DFT results

According to DFT (r2SCAN), a (101) slab of L10 CoPt in #123 (outermost layer CoPt, subsurface CoPt) has a workfunction of 5.1 eV.

According to r2SCAN with HSE06 band edges, the fluorine vacancy (V_F) in barium hexafluorogermanate (BaGeF6) in #166 has an unpaired-electron count n_unp at a net charge of +1 of 0.00, an unpaired-electron count n_unp at a net charge of 0 of 1 and an unpaired-electron count n_unp at a net charge of -1 of 0.00.

At the DFT (r2SCAN) level, a (001) slab of CrTaF6 in #139 (outermost layer F, subsurface CrTaF4, from the bulk band edges) shows an ionization potential of 4.2 eV.

At the r2SCAN+rVV10 with HSE06 band edges level, the strontium vacancy (V_Sr) in Sr3In2P4 in #58 (4g site at (0.29, 0.2, 0)) (remark: further charges may be stable) shows an unpaired-electron count n_unp at a net charge of -1 of 1 and an unpaired-electron count n_unp at a net charge of -2 of 0.00.

According to DFT (r2SCAN), a (110) slab of CsCl-type LiHg in #221 (outermost layer LiHg, subsurface LiHg) has an outward displacement of the outermost Li atoms relative to the slab centre of 0.06 Å and an outward displacement of the outermost Hg atoms relative to the slab centre of -0.13 Å.

At the r2SCAN with HSE06 band edges level, iron at the zinc position (Fe_Zn) in cubic spinel zinc thioaluminate shows an unpaired-electron count n_unp at a net charge of +1 of 5, an unpaired-electron count n_unp at a net charge of 0 of 4 and an unpaired-electron count n_unp at a net charge of -1 of 3.

At the DFT (r2SCAN) level, a (100) slab of MgNb2S4 in #58 (outermost layer 2 S, subsurface MgNb2) shows a workfunction of 4.8 eV.

According to hybrid DFT (HSE06), a (31-2) slab of ordered GeTe0.2Se0.8 in #12 (outermost layer Ge5TeSe4, subsurface Ge5TeSe4, from the bulk band edges) has an electron affinity (EA) of 3.7 eV.